DFT results

Calculations on the gas-phase dissociative ionization e⁻ + CHF2Br → CF2Br + H⁺ + 2 e⁻ with PBE0-D3(BJ)//ωB97X-D3(BJ) yield an Eth (thermochemical, 0 K) of 17.72 eV.

Calculations on tetragonal (P42/nmc) HfO2 with In on 18.8% of the cation sites and compensating vacancies on 4.69% of the O sites (stress-free, one quasi-random Hf26In6O61 cell) with r2SCAN+rVV10 (remark: this method missed its lab check; the tetragonal cell is distorted, and is tetragonal only on average) yield an εr^S (static, mean) of 23.2, a minimum principal static dielectric constant (clamped, constant strain) of 21.6, an intermediate principal component of the static permittivity tensor (clamped) of 22.8 and a largest principal low-frequency dielectric constant, clamped (fixed strain) of 25.2.

Calculations on the gas-phase dissociative ionization e⁻ + SnMe(OMe) → Sn(OMe) + CH3⁺ + 2 e⁻ with r2SCAN-D4//ωB97X-D3(BJ) (remark: not checked against measurements) yield an Eth (thermochemical, 0 K) of 12.44 eV.

Calculations on the reaction In* + 3 F* + 3 Ga(NMe2)3(g) → In vacancy + In(NMe2)3(g) + 3 GaF(NMe2)2(g) at a top In atom (originally bonded to 6 F) on InF3(01-12) slab (surface unit cell of 1.17 nm²) with r2SCAN+rVV10 (remark: this method missed its lab check on which materials etch) yield an overall energy of reaction per atom etched of 4.68 eV.

With optB88-vdW//r2SCAN+rVV10, we obtain for the reaction WF6 → WF5* + F* on bare molybdenum(110) (1.12 nm² surface unit cell) (remark: not checked against measurements) an adsorbed-product state energy with respect to the isolated reactants of -2.62 eV.

Calculations on Al2CoY (space group Cmcm) (structure optimized with r2SCAN, axes chosen so that b > c > a) with r2SCAN+SOC + Boltzmann transport with a constant mean free path (remark: the same calculation in r2SCAN missed its lab check) yield a 295 K Hall concentration (unsigned, from the mean Hall coefficient) of 5.65 ×10²² cm⁻³ and a μ_Hall/ℓ (T = 295 K, MFP ℓ in nm) of 0.806 cm² V⁻¹ s⁻¹.

Calculations on (Al, Ti)-codoped HfO2 in the antipolar Pbca structure (6.25% and 3.12% cation substitution, respectively, with compensating vacancies at 1.56% of O sites) (0 GPa, Hf29Al2TiO63 quasirandom supercell, single configuration) with r2SCAN (remark: not checked against measurements) yield a calculated bandgap (counting any defect levels) of 3.5 eV.

Calculations on Zn on In's site next to interstitial H in bixbyite In2O3 (space group Ia-3) (charge +1, spin 1/2, on the In site with 6 O at a mean 2.19 Å, about C1 symmetry, nucleus: In with 6 O at 2.15 to 2.26 Å, 2.26 Å from the atom with the most spin) with DD-PBE0 on HSE06 geometries yield a ¹¹⁵In nuclear quadrupole coupling constant of 170 MHz and a ∫(ρ↑ − ρ↓) dV over the atom's Voronoi cell of -0.005 electrons.

With transition-state theory on HSE06-D3(BJ)//r2SCAN+rVV10, we obtain for the reaction MoCl5 → MoCl4* + Cl* at a full inhibitor layer of methanesulfonic acid (bound by MeSO3H + OH* → CH3SO3* + H2O; 3.6 per nm²) on amorphous Al2O3 with 7.2 OH per nm² (1.11 nm² cell, gas at 10 Pa) (remark: not checked against measurements; one patch of a glass that a learned potential made; the slab has a lower form; with estimated vibrations) a log10 of the rate constant from the adsorbed state in s⁻¹ at 400 °C of -8.2.

Calculations on aqueous Si–O hydrolysis (cluster: Si(OSiH3)3-OH, model for: SiO2, reagent: H2O, assisting species: H3PO4) (explicit solvation by 3 further H2O, 1 mol dm⁻³ etchant, by an associative mechanism) with LC-ωPBE-D3(BJ)/SMD//B3LYP-D4 (remark: this method missed its lab check) yield a Gibbs free energy barrier at 25 °C (largest rise from the reactants or any preceding minimum) of 73.6 kJ mol⁻¹ and a log10(k_Eyring/s⁻¹) per bond at 25 °C with 1 mol/L etchant of -0.1.

Calculations on an O atom (bonded to 1 Ga and 3 Zn; 3.14 Å from the defect) at an O vacancy holding one H (charge -1; as H on metal; the missing O was bonded to 1 Ga and 3 Zn; nearest metals Zn at 2.0 Å, Ga at 2.2 Å, Zn at 2.5 Å, Zn at 2.5 Å and Zn at 2.7 Å) in amorphous InGaZnO4 of low density (5.53 g/cm³) with r2SCAN (remark: such values missed their lab check; a learned potential made the glass; it may ionize in a larger cell; metals trap two of the electrons, and in HSE06 such forms are almost never as stable as charge +1) yield a NQCC C_Q for ¹⁷O of 2.86 MHz and a η (EFG) of 0.36.

Calculations on the reaction [C5H9O2]* + Mo(CO)6 → [C5H9O2]Mo(CO)5* + CO at a full inhibitor layer of pivalic acid (bound by tBuCOOH + OH* → C5H9O2* + H2O; 2.8 per nm²), less one molecule per cell, on a-SiO2 with an OH site density of 4.1 sites/nm² (1.45 nm² supercell, gas pressure 10 Pa) with transition-state theory on HSE06-D3(BJ)//r2SCAN+rVV10 (remark: not checked against measurements; an unconfirmed saddle; one patch of a glass that a learned potential made; the slab has a lower form; with estimated vibrations) yield an Arrhenius activation energy of the reaction from the adsorbed state at 250 °C of 1.34 eV, a log10 of the rate constant from the adsorbed state in s⁻¹ at 250 °C of -0.3, a log10 of the backward rate constant (s⁻¹) at 250 °C of 8.9 and a log10 of the fraction of impinging molecules that react at 250 °C of -10.6.

With RPBE + Boltzmann transport, we obtain for purple plague (AuAl2) (space group Fm-3m) (remark: the same calculation in r2SCAN missed its lab check) an electron-phonon resistivity ρe-ph at T = 295 K of 6.42 μΩ·cm, an electron-phonon resistivity ρe-ph at T = 373 K of 8.36 μΩ·cm and an electron-phonon resistivity ρe-ph at T = 673 K of 15.6 μΩ·cm.

With rev-vdW-DF2, we obtain for solid Ga(Me)3 (molecular crystal, space group C2/c, 8 formula units per primitive cell) (remark: this method missed its lab check on differences between like compounds; probably too high, as the crystal has no thermal expansion or disorder; a very soft mode may overstate the entropy and pressure) an entropy of sublimation at 298 K and 1 bar of 171 J/(mol K).

Calculations on gaseous IrF6 (name: iridium hexafluoride) with ωB97M-V//ωB97X-D3(BJ) yield an Ir 5d contribution to the orbital occupied by the extra electron at the optimized anion geometry of 59 %, a F 2p contribution to the orbital occupied by the extra electron at the optimized anion geometry of 39 % and an RMS orbital radius of the additional electron in the relaxed negative ion of 1.4 Å.

With harmonic transition-state theory on RPBE//rev-vdW-DF2, we obtain for the reaction IrH(PF3)3* → Ir(PF3)3* + H* on Ir(111) a log10(kf/s⁻¹) at 200 °C of 13.0, a log10(kf/s⁻¹) at 300 °C of 13.1, a log10(kf/s⁻¹) at 400 °C of 13.1 and a base-10 logarithm of the per-site reverse rate constant in s⁻¹ at 300 °C and unit coverages of 9.4.

With HSE06 (relaxed in HSE06), we obtain for the Cl-for-O substitution in amorphous In-Zn oxide with 1 In to every 3 Zn (site mean, EF set to the CBM, μ values = ½E(Cl2) and ½E(O2)) (remark: a learned potential made the glass; not checked against measurements; some sites trap no further electrons) a formation energy at charge +1 of 1.46 eV.

With r2SCAN+rVV10, we obtain for monoclinic (P21/c) HfO2 with Ti on 18.8% of the cation sites (stress-free, one quasi-random Hf26Ti6O64 cell) (remark: not checked against measurements) a K_VRH of 182 GPa and a shear modulus (Voigt–Reuss–Hill average) of 97 GPa.

With r2SCAN, we obtain for substitutional V on the Al site at the maximum of the generalized stacking fault energy (GSFE) curve for 1/6[11-2] slip on the (111) plane in Al (space group Fm-3m) (remark: not checked against measurements) a segregation energy at the site closest to the fault plane (negative = bound) of 0.086 eV, a segregation energy at the lowest-energy site near the fault (negative = bound) of 0.001 eV and a change in fault energy per 1% of sites, estimated for a dilute random solid solution of 4.4 mJ/m².

With r2SCAN+rVV10, we obtain for wurtzite ZnO with Mg on 16.7% of the cation sites ((0001) film at 0% biaxial strain, one quasi-random Zn40Mg8O48 cell) (remark: not checked against measurements) a lattice constant a of 3.232 Å and a lattice constant c of 5.180 Å.

With DLPNO-CCSD(T)/CBS//B3LYP-D4 plus ωB97M-V/SMD solvation, we obtain for the wet-etch step in which aqueous OH⁻ breaks the Si-O bond of the SiO2 cluster model Si(OH)3-OSi(OH)3 (explicit solvation by 3 further H2O, 1 mol dm⁻³ etchant, by an associative mechanism) (remark: this method missed its lab check) a Gibbs free energy of association of the separated reactants into the reactant complex at 25 °C of -24.9 kJ mol⁻¹, a relative Gibbs energy of TS1 (Si-O bond forming and H transfer, 25 °C, separated reactants taken as zero) of 21.3 kJ mol⁻¹, a Gibbs energy of the addition intermediate at 25 °C measured from the isolated reactants of -4.6 kJ mol⁻¹, a ΔG of TS2 vs. separated reactants (Si–O cleavage, 25 °C) of 19.7 kJ mol⁻¹ and a ΔG of the product complex vs. separated reactants (25 °C) of -14.4 kJ mol⁻¹.

With CCSD(T)//ωB97X-D3(BJ), we obtain for gaseous AlH2(NH2) (name: amidodihydridoaluminium) (remark: not checked against measurements; the ion is at best metastable) an adiabatic electron affinity Eea of -0.18 eV and an E(neutral) − E(anion) at the anion's equilibrium geometry of 0.47 eV.

Calculations on an In atom (bonded to 6 O; 3.67 Å from the defect) at an O vacancy holding one H (charge +1; as H on metal; the missing O was bonded to 2 In, 1 Ga and 1 Zn; nearest metals In at 2.1 Å, Zn at 2.2 Å, In at 2.2 Å, Ga at 2.5 Å and Zn at 3.0 Å) in amorphous multicomponent oxide with In, Ga and Zn cations in a mole ratio of 2:1:1 with r2SCAN (remark: such values missed their lab check, which had only other elements; a learned potential made the glass) yield a QCC C_Q for In-115 of -259 MHz and a η (EFG) of 0.61.

With ωB97M-V//ωB97X-D3(BJ), we obtain for the WF3 + OH dissociation channel of the isolated WF3(OH) molecule (remark: not checked against measurements; a ground state's spin is unsure) a bond dissociation energy D_0 of 4.63 eV.

Calculations on a 3-atom Sn cluster on TiN(111), with a full layer of NH in the places of the next N (lowest form found, unreacted with the surface) with r2SCAN+rVV10 (remark: this method missed its lab check; an idealized termination) yield a −E_form per atom of the adsorbed cluster, relative to isolated adatoms (positive = stable) of -0.22 eV, a dissociation energy for loss of one atom as an isolated adatom of -0.10 eV and a binding energy per atom relative to free atoms (positive = bound) of 2.25 eV.

With scalar-relativistic PBE0, we obtain for an isolated pair of neutral Tc and Os atoms (lowest electronic state found, relative to the separate atoms) (remark: not checked against measurements; lacks spin-orbit coupling, which matters here) an interaction energy at a separation of 1.1 Å of 136.1 eV, an interaction energy at a separation of 1.2 Å of 79.92 eV, an interaction energy at a separation of 1.3 Å of 45.57 eV, an interaction energy at a separation of 1.4 Å of 24.64 eV, an interaction energy at a separation of 1.5 Å of 12.06 eV and an interaction energy at a separation of 1.6 Å of 4.685 eV.

With ωB97M-V//r2SCAN+rVV10, we obtain for the reaction Hf* + TiCl4(g) → [1 Ti in Hf's place]* + HfCl4(g) at a top Hf atom (originally bonded to 5 O) on clean amorphous HfO2 surface (surface unit cell of 1.19 nm²) (remark: not checked against measurements; one patch of a glass that a learned potential made) a reaction energy for the conversion step of 0.41 eV.

With transition-state theory on HSE06-D3(BJ)//r2SCAN+rVV10, we obtain for the reaction C2F3O2* + H* → CF3COOH at a full inhibitor layer of CF3COOH (bound by CF3COOH + NH2* → C2O2F3* + NH3; 3.4 per nm²) on NH2/NH-terminated amorphous Si3N4 (4.3 NH2/nm², 4.3 NH/nm²) (1.16 nm² surface unit cell) (remark: r2SCAN+rVV10 missed its lab check on layers' densities and losses; its edge-sharing tetrahedra may be unusually reactive; no saddle was found; one patch of a glass that a learned potential made; the loss may only thin the layer; the slab has a lower form; with estimated vibrations) a log10 of the site-normalised net rate (s⁻¹) at 150 °C, parallel reactions not considered of -25.7, a log10 of the site-normalised net rate (s⁻¹) at 250 °C, parallel reactions not considered of -17.4, a log10 of the site-normalised net rate (s⁻¹) at 350 °C, parallel reactions not considered of -11.8 and a log10 of the site-normalised net rate (s⁻¹) at 450 °C, parallel reactions not considered of -7.7.

With ωB97M-V/SMD//B3LYP-D4, we obtain for the aqueous cleavage of the Ge-Ge bond of Ge(GeH3)(OH)2-GeH3 (a cluster model of germanium) by water (helped by ethylenediamine) (explicit solvation by 3 further H2O, 1 mol dm⁻³ etchant, by an associative mechanism) (remark: this method missed its lab check; in ωB97M-V/SMD it lies below a neighboring minimum, so is no barrier from that side) a relative Gibbs energy of TS1 (Ge-O bond forming and H transfer, 25 °C, separated reactants taken as zero) of 48.9 kJ mol⁻¹.

With transition-state theory on CCSD(T)//PBE0-D3(BJ), we obtain for the gas-phase reaction InCl2(NiPr2) → InCl2(NHiPr) + propene (remark: not checked against measurements) a base-10 logarithm of the high-pressure limiting rate constant (in s⁻¹) at 200 °C of -16.2, a base-10 logarithm of the high-pressure limiting rate constant (in s⁻¹) at 300 °C of -11.0 and a base-10 logarithm of the high-pressure limiting rate constant (in s⁻¹) at 400 °C of -7.4.

Calculations on the reaction Ru(tmm)(CO)3 → Ru(tmm)(CO)2* + CO (Ru(tmm)(CO)3 = tricarbonyl(trimethylenemethane)ruthenium) at a full inhibitor layer of acetic acid (bound by AcOH + OH* → C2H3O2* + H2O; 5.6 per nm²), less one molecule per cell, on Cu2O(100) model of the Cu native oxide, with 5.6 bridging OH sites per nm² (1.43 nm² supercell, gas pressure 10 Pa) with transition-state theory on optB88-vdW//r2SCAN+rVV10 (remark: not checked against measurements; with estimated vibrations) yield a log10 of the site-normalised net rate (s⁻¹) at 150 °C, parallel reactions not considered of -21.3, a log10 of the site-normalised net rate (s⁻¹) at 250 °C, parallel reactions not considered of -17.5 and a log10 of the site-normalised net rate (s⁻¹) at 350 °C, parallel reactions not considered of -14.8.

With r2SCAN+rVV10, we obtain for gadolinium-doped ZrO2 in the polar Pca2_1 phase, Gd on 6.25% of cation sites with compensating V_O on 1.56% of O sites (cell relaxed to zero stress, single Zr30Gd2O63 SQS, all units switched together through Pbcm, oxygen penetrating the cation planes) (remark: not checked against measurements) a switching barrier Eb of 143.7 meV per formula unit, a ΔE between final and initial polarization states, E_final − E_initial, with dopants kept on their original sites of 16.5 meV per formula unit and a Psp (half the switching charge along c) of 67.6 μC/cm².